{"compound": "orthorhombic antimony selenide", "system": "substitutional Ge impurity at the Se site (Ge_Se), Wyckoff 4c, CN = 3 (Sb), d_avg = 2.87 Å", "method": "r²SCAN+rVV10", "closest germanium–antimony distance, charge state -2 [Å]": 2.71, "off-centre displacement of the Ge atom at charge -2 [Å]": 0.23}